Simulation summary

Within r2SCAN meta-GGA, CsMgAgSe2 (space group Cmme, #67) (in the CsMgAgS2 lattice) (remark: without LO-TO splitting) is found to have a highest optical phonon frequency at Γ of 366 cm⁻¹.
Within DFT (PBEsol), MgZn2Se3 (space group Pmn2_1, #31) is found to have a mh* (harmonic average over directions) of 0.325 m_0, a GH of 22.81 GPa, a VRH Young's modulus of 60.53 GPa, a νH of 0.327 and a longitudinal wave speed cL in a polycrystal of 4.388 km s⁻¹.
Within SevenNet-l3i5 (machine-learned potential), MgLuNi2P2 (space group P-3m1, #164) is found to have a bulk modulus B of 104 GPa.
Ti2W3 (space group R-3m, #166) was studied in DFT (PBEsol), where its ρ(300 K) equals 23 μΩ·cm.